Calculated properties

We ran scalar-relativistic r2SCAN on an isolated pair of neutral F and Ba atoms (lowest electronic state found, head-on collision, by centre-of-mass energy) (remark: not checked against measurements) and found that its distance of closest approach (at 1 eV) is 1.510 Å, its distance of closest approach (at 3 eV) is 1.459 Å, its distance of closest approach (at 10 eV) is 1.336 Å, its distance of closest approach (at 30 eV) is 1.161 Å, its distance of closest approach (at 100 eV) is 0.940 Å and its distance of closest approach (at 300 eV) is 0.727 Å. We ran DLPNO-CCSD(T)/CBS//B3LYP-D4 plus ωB97M-V/SMD solvation with no outer waters and a literature proton hydration energy on the aqueous equilibrium [Ta(O2)(OH)4(H2O)]⁻ ⇌ [Ta(O2)(OH)5]²⁻ + H⁺ (ligand, in any protonation state: peroxide) (remark: the same calculation in ωB97M-V/SMD missed its lab check; the method's mean absolute error on like measurements is 4.4 log units) and found that its pKa at 25 °C is 10.7. We ran r2SCAN+rVV10 on the etch step (*O)2SiF2 + PF3(g) → (*O)SiF3 + *OPF2 (PF3 breaking the Si-O back bond) on α-quartz SiO2(0001) with 9.7 geminal silanols per nm² (1.44 nm² cell) and found that its Si-F distance at the transition state (a bond that the reaction forms) is 1.71 Å, its O-P distance at the transition state (a bond that the reaction forms) is 2.30 Å, its F-P distance at the transition state (a bond that the reaction breaks) is 2.72 Å and its Si-O distance at the transition state (a bond that the reaction breaks) is 1.74 Å. We ran r2SCAN + SOC + Boltzmann transport with a constant mean free path on post-perovskite NaIrO3 (crystal structure from r2SCAN, cell edges a, c, b in order of increasing length) (remark: the same calculation in r2SCAN missed its lab check; so anisotropic that a polycrystal's value can lie far from the mean; numerically unsure, as it hardly conducts in one direction) and found that its ordinary weak-field Hall coefficient at 295 K (negative if electron-like) (field along a) is -5.20 ×10⁻¹⁰ m³/C, its ordinary weak-field Hall coefficient at 295 K (negative if electron-like) (field along b) is -1.85 ×10⁻¹⁰ m³/C, its ordinary weak-field Hall coefficient at 295 K (negative if electron-like) (field along c) is -0.639 ×10⁻¹⁰ m³/C and its ordinary weak-field Hall coefficient at 295 K (negative if electron-like) (averaged over directions) is -2.56 ×10⁻¹⁰ m³/C. When Zr3Al3C5 (space group P63/mmc) (after r2SCAN structural relaxation) is calculated with r2SCAN + SOC, the ballistic conductance per area (across the (0001) plane) is 0.0347 ×10¹⁵ S/m², the ballistic conductance per area (across the (10-10) plane) is 0.284 ×10¹⁵ S/m², the ballistic conductance per area (across the (11-20) plane) is 0.286 ×10¹⁵ S/m² and the ballistic conductance per area (across the (10-11) plane) is 0.283 ×10¹⁵ S/m². We ran DFT (LDA) on antipolar orthorhombic (Pbca) Hf0.5Zr0.5O2 with Ti on 6.25% of the cation sites (clamped to the polar phase's (001) plane at -3% biaxial strain, in its own lowest orientation, one quasi-random Hf15Zr15Ti2O64 cell) (remark: not checked against measurements) and found that its shortest edge of the pseudocubic cell is 4.827 Å, its middle edge of the pseudocubic cell is 5.030 Å and its longest edge of the pseudocubic cell is 5.218 Å. We ran non-spin-polarized r2SCAN+rVV10//rev-vdW-DF2 in VASP on H loss from cyclo[C(CHCH)CH(O)CHCHCHCH]* to the surface, giving cyclo[C(CHC)CH(O)CHCHCHCH]* + H*, on Ru(10-11) (remark: the same calculation in rev-vdW-DF2 missed its lab check; these minima needn't be the lowest) and found that its forward barrier from the local minimum just before the transition state is 0.448 eV and its reverse barrier from the local minimum just after the transition state is 0.792 eV. When the B(Si)–P(Si) center in beta-Si3N4 (minimum-energy configuration at every charge state) is calculated with hybrid DFT (HSE06) (remark: the supercell may bias an open shell's anisotropy; not checked against measurements), the lowest principal value of the elastic dipole (positive if it expands the crystal) (charge +1, Fermi level at the valence band top) is -22.1 eV, the middle principal value of the elastic dipole (positive if it expands the crystal) (charge +1, Fermi level at the valence band top) is -13.5 eV and the highest principal value of the elastic dipole (positive if it expands the crystal) (charge +1, Fermi level at the valence band top) is -12.3 eV. We ran scalar-relativistic ωB97M-V on the Ge–Ag pair (neutral atoms, isolated) (spin-polarized (unrestricted), lowest state found) (remark: unlike r2SCAN's) and found that its net number of unpaired spins (1.5 Å apart) is 1. When the reaction MoO2I* → MoO2* + I* on Mo(321) is calculated with RPBE//rev-vdW-DF2, the activation barrier from the adsorbed reactant is 0.10 eV. We ran scalar-relativistic CCSD(T) on the P–Fe pair (neutral atoms, isolated) (most stable electronic state found, E = 0 for the dissociated atoms) (remark: not checked against measurements) and found that its interaction energy (0.2 Å apart) is 7479.2 eV, its interaction energy (0.25 Å apart) is 4767.1 eV, its interaction energy (0.3 Å apart) is 3115.5 eV, its interaction energy (0.35 Å apart) is 2111.7 eV, its interaction energy (0.4 Å apart) is 1481.3 eV and its interaction energy (0.45 Å apart) is 1065.5 eV. We ran RPBE on HfN (space group Fm-3m) (under uniaxial tension along [100], all other stress components relaxed) and found that its true tensile stress (at 1% tensile strain) is 4.98 GPa, its true tensile stress (at 2.5% tensile strain) is 11.2 GPa, its true tensile stress (at 5% tensile strain) is 19.0 GPa and its true tensile stress (at 7.5% tensile strain) is 24.1 GPa. When F on O's site in amorphous InGaZnO4 (at an O site originally bonded to Ga at 1.83 Å, Zn at 1.93 Å, Zn at 1.96 Å, Fermi level at the conduction band minimum, against ½F2 and ½O2) is calculated with DFT (r2SCAN) (remark: a learned potential made the glass; not checked against measurements; one site in one model), the formation energy (charge +1) is -1.03 eV. We ran r2SCAN-D4/SMD//B3LYP-D4 with no outer waters on the aqueous conversion of [Fe(CH3N5)2(OH)2(H2O)2]⁺ (distorted octahedral, sextet, ligand bound by 2 ring N, protonated at ring N ×2) to [Fe(CH2N5)(CH3N5)(OH)(H2O)3]⁺ (octahedral, sextet, ligand bound by 2 ring N, protonated at ring N) (balanced by liquid water; ligand, in any protonation state: 5-aminotetrazolate) (remark: not checked against measurements) and found that its standard Gibbs energy change at 25 °C is 0.1 kJ/mol. When the gas-phase dissociative electron attachment e⁻ + ScCl3(NCMe) → ScCl3⁻ + MeCN (NCMe: acetonitrile) is calculated with ωB97M-V//ωB97X-D3(BJ) (remark: not checked against measurements), the thermochemical threshold energy at 0 K is -0.55 eV. When the elementary step HN(CH3)2* + * → N(CH3)2* + H* on TaSi2(10-12) with Si termination is calculated with harmonic transition-state theory on rev-vdW-DF2 (remark: this method missed its lab check on barriers), the log10 of the forward rate constant in s⁻¹ (200 °C) is 4.7, the log10 of the forward rate constant in s⁻¹ (300 °C) is 6.1, the log10 of the forward rate constant in s⁻¹ (400 °C) is 7.1, the log10 of the backward rate constant in s⁻¹ (300 °C, per site at unit coverages) is 2.1 and the log10 of the reaction probability per collision from the gas (300 °C) is -1.0.